cubic perovskite barium titanium oxide was studied in GW (G0W0 from PBE), where its calculated smallest direct gap equals 3.174 eV. As measured, BaTiO3 (Pm-3m) has a band gap of 3.41 eV (thermal gap from high-temperature equilibrium conductivity (above 600 C), conductivity minimum vs PO2).
Within PBEsol, TiGeSi (space group F222) (+3% uniaxial strain along [001]) is found to have a calculated band gap of 0.00 eV.
Within PBEsol, beta-tin difluoride (space group P2₁2₁2₁) (remark: without LO-TO splitting) is found to have a top optical phonon of 414 cm-1.
Within PBE, tetragonal La2CoO4 (space group I4/mmm) (+2% uniaxial strain along [100]) is found to have a density of 6.999 g/cm³, a mean distance to the nearest neighbour of 2.147 Å and a longest distance from O to its first shell of neighbours of 2.324 Å.
Rb₆ClBr₅ (space group C2/m) was studied in PBEsol, where its mean electron mass equals 0.31 m_e.
Within PBEsol, Nb3Mo3CoAg (space group R3) (+1.5% biaxial strain in the (0001) plane) is found to have a calculated band gap of 0.00 eV.
Within TPSS, HfSnN₂F₂ (space group P4̄m2) is found to have a calculated smallest direct gap of 1.739 eV.
Within PBE, LuCo2B (space group P6222) is found to have a largest spin moment on one atom of 0.000 μB.
Sn₂S₂SeTe (space group P3m1) (-1% (0001) biaxial strain) was studied in LDA, where its calculated band gap equals 0.00 eV.
Within revPBE, NaTl-type lithium aluminide (-1.5% (001) biaxial strain) is found to have a lowest optical phonon at the zone centre (negative if imaginary) of 271.0 cm⁻¹.
Within HSE06@PBE, potassium lead iodide (K₄PbI₆) (space group Pbam) (+3% strain along the [001] axis, no transverse cell relaxation) is found to have a calculated smallest direct gap of 3.803 eV.
layered perovskite Sr2MoO4 (space group I4/mmm) was studied in PBE, where its volume equals 14.3 Å³/atom.
magnesium zinc oxide (Mg₂ZnO₃) (space group P3m1) was studied in HSE06@PBE, where its calculated smallest direct gap equals 3.839 eV.
Within r2SCAN, tantalum niobium phosphide (TaNbP₂) (space group Imm2) (+2.4% (010) biaxial strain) is found to have a lowest optical phonon at the zone centre (negative if imaginary) of 152.3 cm⁻¹.
O3-type sodium thiochromite (space group R3̄m) was studied in PBEsol (remark: without LO-TO splitting), where its top optical phonon equals 322 cm-1.
hafnium tungsten oxide (HfW₃O₈) (space group C2/m) was studied in r2SCAN (remark: doubtful: it includes the strain energy of another functional's geometry), where its energy of formation equals -2.32 eV/atom.